First-principles data

compound	symmetry	method	formation energy [eV atom⁻¹]
InGa2P2As	Cm	PBEsol	-0.30